SiGeO4 in Cmmm, no. 65, (010) slab, d_slab = 12.3 Å
functional: PBEsol
calculated band gap: 2.33 eV

CrMn5Fe2 in I4/mmm, no. 139, neutral vacant Cr site, 32-atom supercell
functional: r2SCAN
remark: doubtful: the cell may not be fully relaxed
DOS near E_F (about ±0.4 eV): 0.737 states/eV per atom

alpha-arsenic telluride, Ag incorporated on the Te sublattice (site 3 of 3), 1 of 18 replaced
functional: r2SCAN+rVV10
a-axis lattice constant: 14.20 angstrom
cell parameter along the b axis: 4.041 angstrom
length of lattice vector c: 10.05 angstrom
average distance from the dopant site to its 3 nearest neighbors: 2.864 angstrom
change in average atomic volume: -2.391 %

MoCu3Se4 in P-43m, no. 215, neutral vacant Se site, 32-atom supercell
functional: PBEsol
remark: doubtful: the average over energy may be far from the value at the Fermi level itself, and can even change the other way
DOS near E_F (about ±0.4 eV): 0.586 states/eV per atom

LaRhSb2 in P4/nmm, (101) surface, 12.0 Å film
functional: rev-vdW-DF2
electron work function: 4.25 eV

chalcopyrite MgGeSb2
functional: PBEsol
atomic volume: 31.2 Å³/atom

AlGaTe5 in I-4, no. 82
functional: PBEsol
atomic volume: 30.3 Å³/atom

Ni3Cu2Al3 in P-1, no. 2
functional: r2SCAN-L
remark: doubtful: it includes the strain energy of another functional's geometry
enthalpy of formation: -0.39 eV atom⁻¹

2H-tungsten ditelluride, neutral W self-interstitial, 24-site supercell, μ_Te at the Te-rich limit
functional: r2SCAN+rVV10
E_f: 3.57 eV

Mg2Zn3Te5 in I-4m2, no. 119, (100) slab, d_slab = 6.6 Å
functional: PBEsol
electron affinity χ: 3.77 eV

Mg2YCu9 in C2/m, no. 12, neutral Cu on the Mg site, 36-atom supercell, elemental reference states
functional: GAM
remark: doubtful: it includes the strain energy of another functional's geometry
E_f: 0.30 eV

SrFe2ZrO6 in Pmn21, no. 31
functional: WC
remark: not the ground state
magnetization M: 0.64 μB/atom

ZrRuIn in Cmcm, no. 63, (110) slab, d_slab = 8.1 Å
functional: WC
electron work function: 3.00 eV

Hf2ZrNbN4 in P-6m2, no. 187
functional: r2SCAN
a-axis lattice constant: 3.103 angstrom
length of lattice vector c: 11.00 angstrom

Li2SnGeS4 in Cm, no. 8
functional: DD-RSH-CAM
calculated width of the largest electronic gap close to E_F: 2.979 eV
calculated HOMO-LUMO gap: 2.979 eV

Ca3PdCu, film with its surfaces parallel to the (010) planes, roughly 8 angstroms thick, using the ordered phase's crystallographic axes, outermost calcium atoms replaced by strontium
functional: PBEsol
electron work function: 2.78 eV